Calculated properties

## intermetallic V3Ru5(100) slab (space group Pbam), 13.0 Å slab
DFT (r2SCAN) results
mean distance to the closest neighbouring atom: 2.434 Å
film thickness measured between the outermost atomic centers: 11.87 Å
shortest interatomic distance: 2.279 Å